* Sc3Ru2Ga in P4/mmm: r2SCAN meta-GGA density of states within about 0.2 eV of the Fermi level 0.465 states/eV per atom, Drude plasma energy (mean over directions) 5.260 eV, Drude plasma energy (in the basal plane) 5.778 eV, Drude plasma energy (along c) 4.028 eV, resistivity times mean free path, ρλ (mean over directions) 11.19 10⁻¹⁶ Ω m², resistivity times mean free path, ρλ (in the basal plane) 9.412 10⁻¹⁶ Ω m²